{"formula": "transition-state structure for O diffusing into NiAl(110) (Al/Ni termination)", "case": "θ_O = 5.7 nm⁻² (4 atoms/cell), least-bound adatom between its lowest on-surface minimum and its lowest subsurface minimum at depth ≤ 2.15 Å, rest of the adlayer still adsorbed", "xc": "rev-vdW-DF2", "remark": "the saddle leads to a state with another adatom moved", "lower frequency of the two O modes orthogonal to the reaction coordinate in a rigid host [cm⁻¹]": 431, "frozen-host vibration frequency of the oxygen atom for the harder of its two modes transverse to the path [cm⁻¹]": 641}
{"formula": "interstitial oxygen just below the Co/Si-terminated (100) surface of CoSi", "case": "least tightly bound of 8 adsorbed O per cell (10.3 per nm²), incorporated at its most favorable site 2.15 to 4.3 Å into the slab, with the others kept on the surface", "xc": "rev-vdW-DF2", "smallest of the three oxygen vibration frequencies in the rigid-lattice approximation [cm⁻¹]": 497, "middle of the three vibrational frequencies of O (host atoms fixed) [cm⁻¹]": 602, "highest of the three O normal-mode frequencies in a rigid host [cm⁻¹]": 619}
{"formula": "subsurface oxygen occupying an interstitial position in W(110)", "case": "weakest-bound of 6 O_ads per cell (10.5 nm⁻²) taken to its lowest-energy O_sub site ≤ 2.15 Å deep, the rest remaining O_ads", "xc": "rev-vdW-DF2", "smallest of the three oxygen vibration frequencies in the rigid-lattice approximation [cm⁻¹]": 509, "middle of the three vibrational frequencies of O (host atoms fixed) [cm⁻¹]": 634, "highest of the three O normal-mode frequencies in a rigid host [cm⁻¹]": 735}
{"formula": "an extra O atom in amorphous Ta36Si14N50", "case": "in one cell, at the most stable site, with nearby atoms Si 1.66, Ta 2.09, Ta 2.40 Å away", "xc": "r2SCAN meta-GGA", "remark": "a most stable site has a host atom moved to another place, and a lower one may have been missed; a learned potential made the glass", "lowest of the three local vibrational mode (LVM) frequencies of O in the frozen host [cm⁻¹]": 305, "O vibrational frequency (host atoms fixed, middle of three modes) [cm⁻¹]": 382, "highest of the three normal-mode frequencies of oxygen in a rigid host [cm⁻¹]": 695}